PW6B95-D3(BJ)//ωB97X-D3(BJ) run on the gas-phase silylation Rh(Me-amd)(CO)2 + Si2H6 → Rh(SiH3)(CO)2 + SiH3N(C(CH3)(NCH3))(CH3), Me-amd: N,N'-dimethylacetamidinate (remark: not checked against measurements) finished: ΔrH(298 K) = 18.9 kJ mol⁻¹
PBE0-D3(BJ)//ωB97X-D3(BJ) run on homogeneous gas reaction in which Ir(CH2CHCH2)(CO)3 oxidatively adds CH3OH to afford IrH(CH2CHCH2)(CH3O)(CO)3 (remark: the same calculation in ωB97M-V missed its lab check on transition metals' reaction enthalpies) finished: ΔrH(298 K) = 72.0 kJ mol⁻¹
ωB97M-V//ωB97X-D3(BJ) run on gas-phase ligand exchange Ru(acac)2(CO)2 + SiH2I2 → Ru(acac)I(CO)2 + SiH2IOC(CH3)(CHC(CH3)(O)), acac: acetylacetonate (remark: not checked against measurements) finished: ΔrH(298 K) = 30.5 kJ mol⁻¹, ΔrG(100 °C, 1 bar) = 22.3 kJ mol⁻¹, ΔrG(200 °C, 1 bar) = 19.8 kJ mol⁻¹, ΔrG(300 °C, 1 bar) = 17.3 kJ mol⁻¹, ΔrG(400 °C, 1 bar) = 14.7 kJ mol⁻¹
PBE0-D3(BJ)//ωB97X-D3(BJ) run on the gas-phase ligand exchange InF3 + Si(CH3)3(N(CH3)2) → In(N(CH3)2)F2 + SiF(CH3)3 (remark: not checked against measurements) finished: ΔrH(298 K) = -67.3 kJ mol⁻¹